Simulation summary

| crystal | space group | functional | result |
|---|---|---|---|
| triclinic NbInO3 | P1 | hybrid DFT (HSE06) | calculated least direct gap 1.65 eV; calculated band gap with spin-orbit coupling 1.12 eV; density 5.64 g/cm³; energy above competing phases 69 meV/atom |
| cubic PdSi26C27 | F-43m | DFT (r2SCAN) | density 3.42 g/cm³; energy above competing phases 100 meV/atom; cohesive energy 6.33 eV/atom; states at Fermi level 0.07 per eV per atom |